{"formula": "a-InGaZnO4 (cooling rate 270 K/ps)", "case": "O atom (neighbours Ga at 1.78 Å (which has 3 O), Ga at 1.90 Å (4 O), In at 2.26 Å (5 O); 2.83 Å from the defect) at an O vacancy (charge +2; the missing O was bonded to 1 In, 1 Ga and 2 Zn; nearest metals In at 2.2 Å, Ga at 2.4 Å, Zn at 2.4 Å, Zn at 2.5 Å and In at 3.6 Å)", "xc": "DFT (r2SCAN)", "remark": "such values missed their lab check; a learned potential made the glass", "¹⁷O quadrupolar coupling constant C_Q [MHz]": 6.65, "η_Q": 0.64}
{"formula": "amorphous In-Ga-Zn oxide (In:Ga:Zn = 2:2:1)", "case": "O atom (bonded to 1 In, 2 Ga and 1 Zn at 1.85 to 2.62 Å), defect-free, quenched sample 6", "xc": "r2SCAN with semicore states", "remark": "such values missed their lab check; a learned potential made the glass", "¹⁷O quadrupolar coupling constant C_Q [MHz]": -4.08}
{"formula": "a-In–Ga–Zn–O with cation ratio In:Ga:Zn = 4:2:3", "case": "O atom (bonded to 1 In, 1 Ga and 1 Zn; 4.00 Å from the defect) at interstitial H (charge -1; as a hydroxyl; nearest metals In at 2.3 Å, In at 2.5 Å, Zn at 2.5 Å, In at 2.6 Å and In at 2.8 Å)", "xc": "LAK on r2SCAN geometries", "remark": "such values missed their lab check; a learned potential made the glass; metals trap two of the electrons, and in HSE06 such forms are almost never as stable as charge +1", "¹⁷O quadrupolar coupling constant C_Q [MHz]": 4.41}
{"formula": "non-crystalline Ga2O3", "case": "O atom (bonded to 3 Ga; to 4 Ga without the defect; 2.44 Å from the defect) at an O vacancy (charge +2; the missing O was bonded to 3 Ga; nearest metals Ga at 2.1 Å, Ga at 2.1 Å, Ga at 2.3 Å, Ga at 2.7 Å and Ga at 3.1 Å)", "xc": "DFT (r2SCAN)", "remark": "such values missed their lab check; a learned potential made the glass", "¹⁷O quadrupolar coupling constant C_Q [MHz]": 3.95, "η_Q": 0.64}
{"formula": "a-In–Ga–Zn–O with cation ratio In:Ga:Zn = 2:1:3", "case": "O atom (bonded to 1 In and 3 Zn at 1.97 to 2.14 Å), defect-free, quenched sample 2", "xc": "LAK on r2SCAN geometries", "remark": "such values missed their lab check; a learned potential made the glass; the sign means little, as η is near 1", "¹⁷O quadrupolar coupling constant C_Q [MHz]": 2.56}
{"formula": "amorphous InGaO_x (In/Ga = 1/1)", "case": "O atom (bonded to 1 In and 2 Ga; 3.47 Å from the defect) at interstitial H (charge +1; as a hydroxyl; nearest metals In at 2.7 Å, Ga at 2.7 Å, In at 2.7 Å, Ga at 2.8 Å and In at 2.9 Å)", "xc": "HSE06 on r2SCAN geometries", "remark": "such values missed their lab check; a learned potential made the glass; includes a lasting rearrangement of the glass", "¹⁷O quadrupolar coupling constant C_Q [MHz]": 5.67}
{"formula": "amorphous In-Ga-Zn oxide (In:Ga:Zn = 2:1:1)", "case": "O atom (bonded to 3 In; to 4 In without the defect; 2.96 Å from the defect) at interstitial H (charge -1; as a hydroxyl; nearest metals In at 2.6 Å, In at 2.6 Å, Ga at 2.6 Å, In at 3.0 Å and In at 3.1 Å)", "xc": "HSE06 on r2SCAN geometries", "remark": "such values missed their lab check; a learned potential made the glass; it may ionize in a larger cell; metals trap two of the electrons, and in HSE06 such forms are almost never as stable as charge +1; includes a lasting rearrangement of the glass", "¹⁷O quadrupolar coupling constant C_Q [MHz]": 4.87}
{"formula": "a-In–Ga–Zn–O with cation ratio In:Ga:Zn = 1:1:2", "case": "O atom (bonded to 2 In and 1 Ga; 2.99 Å from the defect) at an O vacancy holding one H (charge +1; as H on metal; the missing O was bonded to 1 In, 1 Ga and 2 Zn; nearest metals Zn at 1.6 Å, In at 2.0 Å, Ga at 2.5 Å, Zn at 3.1 Å and Zn at 3.3 Å)", "xc": "DFT (r2SCAN)", "remark": "such values missed their lab check; a learned potential made the glass; includes a lasting rearrangement of the glass", "¹⁷O quadrupolar coupling constant C_Q [MHz]": 4.91, "η_Q": 0.54}
{"formula": "a-In–Ga–Zn–O with cation ratio In:Ga:Zn = 1:3:6", "case": "O atom (bonded to 1 In and 3 Zn; 3.11 Å from the defect) at interstitial H (charge -1; as H on metal; nearest metals Ga at 1.6 Å, Zn at 1.9 Å, Ga at 2.5 Å, Zn at 3.2 Å and Zn at 3.5 Å)", "xc": "DFT (r2SCAN)", "remark": "such values missed their lab check; a learned potential made the glass; usually not the lowest form at this charge", "¹⁷O quadrupolar coupling constant C_Q [MHz]": 3.43, "η_Q": 0.70}
{"formula": "a-In–Ga–Zn–O with cation ratio In:Ga:Zn = 3:1:1", "case": "O atom (bonded to 3 In and 1 Ga at 1.99 to 2.28 Å), defect-free, quenched sample 2", "xc": "HSE06 on r2SCAN geometries", "remark": "such values missed their lab check; a learned potential made the glass", "¹⁷O quadrupolar coupling constant C_Q [MHz]": 2.14}
{"formula": "a-In–Ga–Zn–O with cation ratio In:Ga:Zn = 1:3:2", "case": "O atom (bonded to 2 In and 2 Zn at 1.93 to 2.28 Å), defect-free, quenched sample 1", "xc": "DFT (r2SCAN)", "remark": "such values missed their lab check; a learned potential made the glass", "¹⁷O quadrupolar coupling constant C_Q [MHz]": 2.75, "η_Q": 0.88}